First-principles data

Within transition-state theory on PBE0-D3(BJ), the gas-phase reaction Rh(iPr-amd)(chd) + NH3 → Rh(NH2)(chd) + HiPr-amd (chd: 1,3-cyclohexadiene, iPr-amd: N,N'-diisopropylacetamidinato) (remark: not checked against measurements; the saddle lies below the separated products; the barrier from the reactants' complex may be much higher) is found to have a log10(k_obs/s⁻¹) under pseudo-first-order conditions, 100 Pa co-reactant, 200 °C of -2.0, a log10(k_obs/s⁻¹) under pseudo-first-order conditions, 100 Pa co-reactant, 300 °C of 0.0 and a log10(k_obs/s⁻¹) under pseudo-first-order conditions, 100 Pa co-reactant, 400 °C of 1.4.
Within transition-state theory on ωB97M-V//PBE0-D3(BJ), the gas-phase reaction Sr(Me-amd)2 + H2O → Sr(OH)(Me-amd) + HMe-amd (Me-amd: N,N'-dimethylacetamidinato) (remark: not checked against measurements; the saddle lies below the separated products; the reactants first form a complex; the barrier from the reactants' complex may be much higher; at the collision or kT/h limit) is found to have a log10(k_obs/s⁻¹) under pseudo-first-order conditions, 100 Pa co-reactant, 400 °C of 6.9.
Within transition-state theory on ωB97M-V//PBE0-D3(BJ), the gas-phase reaction AlMeCl2 + HF → AlMeFCl + HCl (remark: not checked against measurements; the saddle lies below the separated products; the reactants first form a complex; the barrier from the reactants' complex may be much higher) is found to have a log10(k_obs/s⁻¹) under pseudo-first-order conditions, 100 Pa co-reactant, 200 °C of 6.5, a log10(k_obs/s⁻¹) under pseudo-first-order conditions, 100 Pa co-reactant, 300 °C of 5.8 and a log10(k_obs/s⁻¹) under pseudo-first-order conditions, 100 Pa co-reactant, 400 °C of 5.4.
Within transition-state theory on ωB97M(2)//PBE0-D3(BJ), the gas-phase reaction Rh(Me-amd)(CO)2 + H2 → RhH(CO)2 + HMe-amd (Me-amd: N,N'-dimethylacetamidinato) (remark: not checked against measurements; the saddle lies below the separated products; a lower saddle may have been missed; oxidative addition wasn't searched) is found to have a log10(k_obs/s⁻¹) under pseudo-first-order conditions, 100 Pa co-reactant, 400 °C of -2.3.
the gas-phase reaction Rh(iPr-amd)3 + NH3 → Rh(NH2)(iPr-amd)2 + HiPr-amd (iPr-amd: N,N'-diisopropylacetamidinato) was studied in transition-state theory on ωB97M-V//PBE0-D3(BJ) (remark: not checked against measurements; the saddle lies below the separated products; the barrier from the reactants' complex may be much higher), where its log10(k_obs/s⁻¹) under pseudo-first-order conditions, 100 Pa co-reactant, 300 °C equals -1.5 and its log10(k_obs/s⁻¹) under pseudo-first-order conditions, 100 Pa co-reactant, 400 °C equals 0.4.